Simulation summary

r2SCAN gives CoSn-type RhPb a shear modulus of 56.0 GPa, a Young's modulus of 146 GPa, a Poisson ratio of 0.31, a density of 12.3 g/cm³, a hydrostatic bulk modulus of 125 GPa and a universal anisotropy index of 0.13.

r2SCAN predicts that MoNi₂B₄ [#71] has an interband ε2 (3 eV) of 15 and an interband ε2 (5 eV) of 11.